DFT results

r2SCAN+rVV10 predicts that InBiSe2 in R3m (+0.5% uniaxial strain along [1-100]) has a cell parameter along the c axis of 23.38 Å, a volumetric mass density of 6.832 g/cm3, an average nearest-neighbor distance ⟨dNN⟩ of 2.960 Å, a d_min(Se–first shell) of 2.893 Å, a longest Se–X distance (X = first-shell neighbor) of 3.030 Å and a mean transverse strain ε_trans of -0.163 %.
DFT-HSE06 gives Pt₂NbLi in P4/mmm (biaxially strained by +1% in the (001) plane) a near-Fermi-level density of states (DOS, window half-width ≈ 0.2 eV) of 0.414 states/eV per atom and a mean carrier speed at the Fermi energy of 8.091 10⁵ m/s.
rVV10 predicts that MoHfSnSe₆ in P3m1 has a near-Fermi-level density of states (DOS, window half-width ≈ 0.2 eV) of 0.277 states/eV per atom.
DFT-r2SCAN gives Rh₃Mn₂Ge in P-3m1 (at p = 6 GPa) an a-axis lattice constant of 4.227 Å, a cell parameter along the c axis of 5.196 Å, a volumetric mass density of 10.14 g/cm3 and an average nearest-neighbor distance ⟨dNN⟩ of 2.581 Å.
DFT (LDA) gives C4H12Sb10S8 in P-1 (at 2 GPa) a calculated Eg^dir of 0.975 eV.
DFT-HSE06 gives PbSnS3 in Cmcm a calculated Eg^dir of 1.706 eV and a directional harmonic mean hole mass ⟨1/mh*⟩⁻¹ of 0.583 mₑ. Experiment gives PbSnS3 (orthorhombic, Pnma) a band gap of 1.05 eV.
GW (G0W0 from HSE06) predicts that MgIn2Se2Te2 in C2 (-3.6% biaxial strain in the (001) plane, other dimensions held) has a calculated energy band gap of 2.23 eV.
EAM (force field) gives Mo₁₂AlTi in P2/m (at p = 3 GPa) a V/N of 15.7 A^3/atom.
MACE-MPA-0 (machine-learned potential) predicts that Ni7AgIn4 in Imm2 (at 2.5 GPa) has a V/N of 14.5 A^3/atom.
DFT-PBEsol predicts that MnNi6Ga in P4/mmm (-2.4% uniaxial strain along [001], other dimensions held) has an average nearest-neighbor distance ⟨dNN⟩ of 2.448 Å, a d_min(Ni–first shell) of 2.444 Å and a longest Ni–X distance (X = first-shell neighbor) of 2.493 Å.
DFT-HSE06 predicts that WMg₃N₄ in C2/m (biaxially strained by +1% in the (001) plane) has an electron effective mass m* of 1.23 mₑ.
DFT (LDA) predicts that NiPt₂Fe in P4/mmm (biaxially strained by +1.5% in the (001) plane) has a net spin moment of 1.16 μB per atom.